First-principles data

| crystal | symmetry | system | method | result |
|---|---|---|---|---|
| Co2Ni | I41/amd | (001) surface, 5.2 Å film | PBEsol+SOC | density of electronic states g(E) within roughly 0.2 eV on either side of the Fermi level 1.524 states/eV per atom; largest single-site spin moment (m$_{max}$) 1.884 Bohr magnetons; largest magnitude of the atomic orbital moment μ$_{L}$ 0.097 Bohr magnetons |
| monoclinic Ti$_{4}$HfC$_{2}$N$_{3}$ | C2/m | (0 0 1)-oriented surface, 9.7 Å thick film | HSE06 hybrid DFT | density of electronic states g(E) within roughly 0.2 eV on either side of the Fermi level 0.254 states/eV per atom |